Simulation summary

[DD-PBE0 on HSE06 geometries] diamond cubic Si in Fd-3m, Mo on Si's site, charge 0, spin 1, about Td symmetry, nucleus: Si with 3 Si at 2.35 Å and 1 Mo at 2.45 Å, 2.45 Å from the atom with the most spin, mean of 4 alike: ∫(ρ↑ − ρ↓) dV over the atom's Voronoi cell = 0.013 electrons